Computed values

Task: estimate the rev-vdW-DF2//r2SCAN+rVV10 result for the removal of one surface atom as GeCl4(g) on initially bare Si0.5Ge0.5(100), with buckled dimers (p(2×2)), after adsorbing 6.5 HCl per nm² (1.23 nm^2 surface supercell) (remark: not checked against measurements; a rebuilt layer, which a real surface needn't reach; an upper bound; one random arrangement of the alloy).
Answer: removal energy (at the easiest site found, with any ligands taken from the surface) 4.48 eV

Task: estimate the r2SCAN+rVV10 result for the removal of one surface atom as Cu(g) on H/Cu(110) with 16.7 H atoms nm⁻² adsorbed on the originally clean surface (0.72 nm^2 surface supercell) (remark: not checked against measurements; a rebuilt layer, which a real surface needn't reach; an upper bound).
Answer: removal energy (at the easiest site found, with any ligands taken from the surface) 4.21 eV

Q: What does rev-vdW-DF2//r2SCAN+rVV10 give for the removal of one surface atom as MoF4(g) on F/Mo(100) with 10.1 F atoms nm⁻² adsorbed on the originally clean surface (0.79 nm^2 surface supercell) (remark: not checked against measurements; an upper bound; r2SCAN+rVV10's magnetism here may be an artefact)?
A: The removal energy (at the easiest site found, with any ligands taken from the surface) is 6.65 eV.

Task: estimate the RPBE//r2SCAN+rVV10 result for the removal of one surface atom as TiF4(g) on clean (110) surface of rutile-phase TiO2 following HF adsorption to a coverage of 3.5 molecules/nm² (1.15 nm^2 surface supercell) (remark: not checked against measurements; a rebuilt layer, which a real surface needn't reach; an upper bound; sensitive to the slab's thickness).
Answer: removal energy (at the easiest site found, with any ligands taken from the surface) 1.80 eV